Calculated properties

| Compound | Space group | Functional | abs. cross section per particle volume (small sphere in water, 400–700 nm) [μm²/μm³] | abs. cross section per particle volume (small sphere in water, 700–1350 nm) [μm²/μm³] |
|---|---|---|---|---|
| TiNb14Sn intermetallic | P4/mmm, no. 123 | DFT (r2SCAN) | 13 | 3.6 |
| BaMgCuSn2 | I-4m2 | DFT (r2SCAN) | 15 | 7.4 |
| manganese gallium sulfide (Mn2GaS4) | Fd-3m, no. 227 | DFT (r2SCAN) | 7.1 | 13 |
| WAl intermetallic | P4/nmm, no. 129 | DFT (r2SCAN) | 5.3 | 5.1 |
| neodymium zinc germanide (Nd2Zn3Ge6) | Cmcm, no. 63 | DFT (r2SCAN) | 9.0 | 3.5 |
| radium hafnium arsenide (RaHfAs2) | R-3m, no. 166 | r2SCAN+rVV10 | 15 | 5.1 |
| LaPd8Au4 intermetallic | I4/mmm, no. 139 | DFT (r2SCAN) | 15 | 5.3 |
| silver selenide (Ag5Se) | Cmmm, no. 65 | DFT (r2SCAN) | 21 | 7.3 |
| Pd7Cu | Fm-3m | DFT (r2SCAN) | 16 | 3.0 |
| MnRuPtZn intermetallic | F-43m, no. 216 | DFT (r2SCAN) | 12 | 4.1 |
| Hf2RhAu intermetallic | P4/mmm, no. 123 | DFT (r2SCAN) | 27 | 4.1 |
| Ca5B3N6 | Im-3m, no. 229 | DFT (r2SCAN) | 3.2 | 17 |
| Pd6BiSb2 | P-62m | DFT (r2SCAN) | 20 | 6.3 |
| Ga2Al intermetallic | P4/mmm, no. 123 | DFT (r2SCAN) | 6.9 | 1.2 |
| Ag7Au3Zn intermetallic | P3m1, no. 156 | DFT (r2SCAN) | 38 | 1.6 |
| titanium aluminum carbide (Ti3AlC) | Cmcm, no. 63 | DFT (r2SCAN) | 15 | 5.6 |